{"formula": "capacitor at V = 0 (film: wurtzite GaN (0001), both electrodes: NbN (111) with Nb termination)", "case": "single-domain model, film thickness of 8 cation planes, NbN (rock salt) epitaxially strained to the film", "xc": "PBEsol on r2SCAN+rVV10 geometries", "remark": "not checked against measurements; an interface reacted; a band edge is near the Fermi level in r2SCAN+rVV10, so carriers may spill into the film", "out-of-plane electric field E_film (negative if opposed to the polarization P) [MV/cm]": -3.0}
{"formula": "gaseous IrCp(CO)2", "case": "name: dicarbonyl(cyclopentadienyl)iridium", "xc": "binary-encounter-Bethe (BEB) theory on Hartree-Fock orbitals with an ωB97M-V threshold", "remark": "not checked against measurements; Hartree-Fock's electronic state may differ from DFT's", "maximum total electron-impact ionization cross section [Å²]": 20.6, "incident electron energy at maximum ionization cross section [eV]": 82}
{"formula": "aluminium arsenide", "case": "interstitial H, charge +1, Cs but nearly C3v symmetry, local vibrational mode: the highest of 6, mainly a stretch of As-H", "xc": "r2SCAN meta-GGA", "remark": "rough, as the stretch pulls hard on its neighbours", "harmonic frequency shift on replacing the defect's hydrogen with deuterium [1/cm]": -619.5, "harmonic H/D frequency ratio with the defect's H replaced by D": 1.408}
{"formula": "B2 nickel monoaluminide", "case": "Zr replacing Al", "xc": "DFT (PBEsol)", "remark": "not checked against measurements", "formation energy change ΔE_form for a -1.5% hydrostatic change in cell volume [meV]": 162, "formation energy change ΔE_form for a +1.5% hydrostatic change in cell volume [meV]": -155, "formation energy relative to the unstrained crystal at -2% biaxial strain in the (001) plane [meV]": 170, "formation energy relative to the unstrained crystal at +2% biaxial strain in the (001) plane [meV]": -117, "change in defect formation energy at -1% strain under uniaxial stress along [100] [meV]": 25, "change in defect formation energy at +1% strain under uniaxial stress along [100] [meV]": -20}
{"formula": "all-amorphous Al2O3-on-In3GaZn2O8 stack", "case": "added N atom (bonded to 1 O at 1.54 Å and 3 Al at 1.87 to 2.01 Å; 5.2 Å into the amorphous Al2O3 from the interface) at an O vacancy with added N (charge +1; 5.2 Å into the amorphous Al2O3 from the interface) in a stack", "xc": "r2SCAN ΔSCF on HSE06 geometries", "remark": "atoms' shifts narrowly missed their lab check; one small model of the interface; includes a wider rearrangement of the stack; a final state kept from drawing electrons into an empty level", "XPS binding energy of N 1s from the valence-band edge of amorphous In3GaZn2O8, with single-line calibration to experiment [eV]": 397.39}
{"formula": "amorphous Si2N2O with 1.7 NH2, 3.4 OH and 3.4 NH per nm²", "case": "surface Si atom (bonded to O and 3 N; 3.4 Å below the surface's top heavy atom; one of 3 alike)", "xc": "r2SCAN ΔSCF on r2SCAN+rVV10 geometries", "remark": "its lab check passed, but had no case like this; one small patch, and a learned potential made the glass; the surface is metastable, as it has a lower form", "Si 2p3/2 BE (vs. E_vac, one-point calibration to experiment) [eV]": 106.54, "ΔEB(Si 2p3/2) relative to the substrate line [eV]": -0.12, "initial-state Si 2p3/2 chemical shift referenced to the substrate signal [eV]": -0.11, "core-hole screening contribution to the Si 2p3/2 BE shift relative to the substrate signal [eV]": -0.01}
{"formula": "NH2/NH-terminated amorphous Si3N4 (4.3 NH2/nm², 4.3 NH/nm²)", "case": "reaction N-H* + SiH3(NSi2H6) → N-SiH3* + disilazane, simulation cell cross-section 1.16 nm²", "xc": "rev-vdW-DF2//r2SCAN+rVV10", "remark": "r2SCAN+rVV10 missed its lab check on barriers; its edge-sharing tetrahedra may be unusually reactive; one patch of a glass that a learned potential made; the slab has a lower form", "Ea from the adsorbed state [eV]": 0.99, "TS energy relative to separated reactants [eV]": 0.35}
{"formula": "gaseous MoCl(CO)", "case": "name: carbonylchloromolybdenum", "xc": "ωB97X-D3(BJ)", "molybdenum–chlorine distance [angstrom]": 2.316, "molybdenum–carbon distance [angstrom]": 2.103, "∠C–Mo–Cl [°]": 180}